Simulation summary

Task: estimate the r2SCAN result for intermetallic W2Rh5Pt (Amm2).
Answer: rigidity modulus 134 GPa, Young's modulus 352 GPa, Poisson's ratio (μ) 0.31, density 15.7 g/cm^3, bulk modulus −V(∂P/∂V) 310 GPa and universal elastic anisotropy (AU) 0.06

Q: What does r2SCAN+U give for Cu3GaV4O14 (P1)?
A: The rigidity modulus is 31.4 GPa, the Young's modulus is 81.1 GPa, the Poisson's ratio (μ) is 0.29, the density is 3.98 g/cm^3, the bulk modulus −V(∂P/∂V) is 51.2 GPa and the universal elastic anisotropy (AU) is 1.9.

Task: estimate the r2SCAN result for lanthanum ruthenium arsenide (LaRu2As2) (P4/nmm).
Answer: rigidity modulus 54.8 GPa, Young's modulus 147 GPa, Poisson's ratio (μ) 0.34, density 8.84 g/cm^3, bulk modulus −V(∂P/∂V) 153 GPa and universal elastic anisotropy (AU) 0.05

Task: estimate the r2SCAN result for Hf4GeC2P (P-6m2).
Answer: rigidity modulus 121 GPa, Young's modulus 295 GPa, Poisson's ratio (μ) 0.22, density 11.3 g/cm^3, bulk modulus −V(∂P/∂V) 176 GPa and universal elastic anisotropy (AU) 0.04

Q: What does r2SCAN give for SrMgPdGe2 (I-4m2)?
A: The rigidity modulus is 44.6 GPa, the Young's modulus is 111 GPa, the Poisson's ratio (μ) is 0.24, the density is 5.81 g/cm^3, the bulk modulus −V(∂P/∂V) is 71.8 GPa and the universal elastic anisotropy (AU) is 0.10.

Task: estimate the r2SCAN result for intermetallic LaRuGa4 (Pmma).
Answer: rigidity modulus 49.6 GPa, Young's modulus 127 GPa, Poisson's ratio (μ) 0.28, density 7.56 g/cm^3, bulk modulus −V(∂P/∂V) 94.0 GPa and universal elastic anisotropy (AU) 0.25

Task: estimate the r2SCAN+rVV10 result for Sc2HfTe4 (C2/m).
Answer: rigidity modulus 34.3 GPa, Young's modulus 85.6 GPa, Poisson's ratio (μ) 0.25, density 6.64 g/cm^3, bulk modulus −V(∂P/∂V) 55.9 GPa and universal elastic anisotropy (AU) 0.65

Task: estimate the r2SCAN result for intermetallic Sc5MgAl4 (P4/mmm).
Answer: rigidity modulus 43.9 GPa, Young's modulus 110 GPa, Poisson's ratio (μ) 0.25, density 2.98 g/cm^3, bulk modulus −V(∂P/∂V) 74.0 GPa and universal elastic anisotropy (AU) 5.2

Task: estimate the r2SCAN+U result for magnesium vanadium oxide (MgV3O7) (Pnma).
Answer: rigidity modulus 40.4 GPa, Young's modulus 104 GPa, Poisson's ratio (μ) 0.28, density 3.65 g/cm^3, bulk modulus −V(∂P/∂V) 75.7 GPa and universal elastic anisotropy (AU) 1.6

Q: What does r2SCAN give for Sc6BiP2S3 (C2/m)?
A: The rigidity modulus is 59.2 GPa, the Young's modulus is 146 GPa, the Poisson's ratio (μ) is 0.23, the density is 4.49 g/cm^3, the bulk modulus −V(∂P/∂V) is 89.6 GPa and the universal elastic anisotropy (AU) is 0.30.

Q: What does r2SCAN give for intermetallic Ca2CuAg (Amm2)?
A: The rigidity modulus is 17.9 GPa, the Young's modulus is 46.7 GPa, the Poisson's ratio (μ) is 0.30, the density is 4.13 g/cm^3, the bulk modulus −V(∂P/∂V) is 39.1 GPa and the universal elastic anisotropy (AU) is 0.39.

Task: estimate the r2SCAN result for scandium manganese silicide (ScMnSi) (P-62m).
Answer: rigidity modulus 74.5 GPa, Young's modulus 178 GPa, Poisson's ratio (μ) 0.20, density 4.30 g/cm^3, bulk modulus −V(∂P/∂V) 97.2 GPa and universal elastic anisotropy (AU) 0.30
As measured, ScMnSi (P-62m) has a density of 4.44 g/cm³ (Fe2P type, X-ray density, X-ray diffraction).